{"formula": "C3H3Cu3I3N3", "sg": "Pnma", "xc": "r²SCAN+rVV10", "Cu 3d orbital occupancy per atom": 9.8, "mean energy of the filled copper 3d states measured from the valence band edge [eV]": -1.37, "C 2p orbital occupancy per atom": 2.2, "mean energy of the filled carbon 2p states measured from the valence band edge [eV]": -7.93, "N 2p orbital occupancy per atom": 3.3, "mean energy of the filled nitrogen 2p states measured from the valence band edge [eV]": -6.65}
{"formula": "Ba2Pt6GeSb", "sg": "R-3m", "xc": "DFT-r2SCAN", "D(EF) [per eV per atom]": 0.39}
{"formula": "Hf2N2S", "sg": "P63/mmc", "xc": "DFT-HSE06", "theoretical band gap [eV]": 1.8}
{"formula": "L21 Fe2VGa", "xc": "DFT-r2SCAN", "Pugh's ratio B/G": 1.64, "longitudinal sound velocity [km/s]": 6.03, "transverse wave speed cT [km/s]": 3.50, "Debye velocity [km/s]": 3.88, "TD [K]": 502, "minimum lattice thermal conductivity [W m⁻¹ K⁻¹]": 1.4}
{"formula": "Pb2ScSbO6", "sg": "C2/c", "xc": "DFT-r2SCAN", "effective mass of electrons in the [10−1] direction [m₀]": 0.26, "electron mass parallel to the b-axis [m₀]": 0.47, "effective mass of electrons in the [101] direction [m₀]": 0.52}
{"formula": "C10H10N8Ni", "sg": "P-1", "xc": "r²SCAN+rVV10", "mean Ni Bader volume [Å3]": 8.9, "mean C Bader volume [Å3]": 11.3, "mean N Bader volume [Å3]": 13.2, "mean H Bader volume [Å3]": 6.2}
{"formula": "YScMgAl", "sg": "F-43m", "xc": "DFT-r2SCAN", "unscreened Drude plasma frequency ħω_p [eV]": 3.12, "lowest plasmon frequency [eV]": 4.69, "interband threshold energy Eib [eV]": 0.48, "optical transparency window width ΔE above the plasmon [eV]": 0.00, "−ε′/ε″ (633 nm)": 0.10, "percentage of solar radiation absorbed by an opaque slab [%]": 45}
{"formula": "CaMgIn", "sg": "P4/nmm", "xc": "DFT-r2SCAN", "unscreened Drude plasma frequency ħω_p [eV]": 4.33, "minimum Drude plasma frequency over polarization directions [eV]": 1.97, "lowest plasmon frequency [eV]": 10.97, "−ε′/ε″ (633 nm)": 0.67, "percentage of solar radiation absorbed by an opaque slab [%]": 36, "fraction of daylight transmitted by a 10-nm-thick film [%]": 29}
{"formula": "TiPtAuZn", "sg": "F-43m", "xc": "DFT-r2SCAN", "reflectance dip wavelength [nm]": 460, "reflectivity at the dip [%]": 36}
{"formula": "Cs2HgNpCl6", "sg": "Pmmn", "xc": "r²SCAN+rVV10", "Np magnetic moment [Bohr magnetons]": 2.86}
{"formula": "Sc5MgZn6", "sg": "Immm", "xc": "DFT-r2SCAN", "Sc 3d PDOS at EF (states/eV/Sc atom)": 1.02, "Zn 3d PDOS at EF (states/eV/Zn atom)": 0.015}
{"formula": "Hf2V4Ge3C3", "sg": "C2/c", "xc": "DFT-r2SCAN", "electronic density of states N(EF) with SO coupling [per eV per atom]": 0.59}
{"formula": "Na3Cd2HfO6", "sg": "C2/m", "xc": "DFT-r2SCAN", "electronic density of states N(EF) with SO coupling [per eV per atom]": 0.30}
{"formula": "Sr2Ag4SnSb3", "sg": "P-4m2", "xc": "r²SCAN+rVV10", "formation enthalpy [eV per atom]": -0.5}
{"formula": "Ba2ScP2", "sg": "Ibam", "xc": "r²SCAN+rVV10", "unscreened Drude plasma frequency ħω_p [eV]": 2.11, "minimum Drude plasma frequency over polarization directions [eV]": 2.03, "lowest plasmon frequency [eV]": 10.54, "percentage of solar radiation absorbed by an opaque slab [%]": 72, "fraction of daylight transmitted by a 10-nm-thick film [%]": 69, "bandwidth of hyperbolic dispersion [eV]": 0.00}
{"formula": "Ca2La3Sb3O14", "sg": "R-3m", "xc": "DFT-HSE06", "theoretical band gap [eV]": 4.3}
{"formula": "PtAu2", "sg": "I4/mmm", "xc": "DFT-r2SCAN", "plasma frequency [eV]": 7.15, "rms band velocity at the Fermi level [×10⁵ m/s]": 9.02, "ρλ [×10⁻¹⁶ Ω m²]": 8.94, "lowest Drude plasma frequency [eV]": 6.73, "maximum plasma frequency [eV]": 7.35, "figure of merit ρλ along the optimal transport axis [×10⁻¹⁶ Ω m²]": 8.05}
{"formula": "CuSeS", "sg": "P213", "xc": "DFT-r2SCAN", "average Cu Bader charge [e]": 0.61, "average Se Bader charge [e]": -0.11, "average S Bader charge [e]": -0.50}
{"formula": "Ba2Au3InGa4", "sg": "P-4m2", "xc": "DFT-r2SCAN", "R(450 nm) [%]": 50, "R(550 nm) [%]": 61, "R(633 nm) [%]": 61, "R(650 nm) [%]": 60}
{"formula": "half-Heusler HfCoAs", "xc": "DFT-r2SCAN", "Pugh's ratio B/G": 1.84, "longitudinal sound velocity [km/s]": 5.22, "transverse wave speed cT [km/s]": 2.93, "Debye velocity [km/s]": 3.26, "TD [K]": 386, "minimum lattice thermal conductivity [W m⁻¹ K⁻¹]": 0.97}
{"formula": "BaRhNpS3", "sg": "P21/m", "xc": "DFT-r2SCAN", "electronic density of states N(EF) with SO coupling [per eV per atom]": 0.39}
{"formula": "NbMoGa", "sg": "I4mm", "xc": "DFT-r2SCAN", "elastic shear modulus [GPa]": 93.8, "Young modulus [GPa]": 242, "Poisson's ratio": 0.29, "mass density [g/cm³]": 8.82, "bulk modulus under hydrostatic loading [GPa]": 192, "Ranganathan–Ostoja-Starzewski anisotropy index": 0.15}
{"formula": "Ca2RhPt3Ga4", "sg": "P-4m2", "xc": "DFT-r2SCAN", "second-order elastic constant C11 [GPa]": 147, "second-order elastic constant C12 [GPa]": 91.3, "second-order elastic constant C13 [GPa]": 108, "second-order elastic constant C33 [GPa]": 159, "second-order elastic constant C44 [GPa]": 33.2, "second-order elastic constant C66 [GPa]": 42.7}
{"formula": "Gd3Cu4Ge4", "sg": "Immm", "xc": "DFT-r2SCAN", "magnetic moment [Bohr magnetons per atom]": 0.0}